Q: What does ωB97X-D3(BJ) give for the gas-phase oxidative addition Ru(CH2CHCH2)2 + NH3 → RuH(CH2CHCH2)2(NH2)?
A: The Hirshfeld charge of the ruthenium atom in the product is 0.43 e.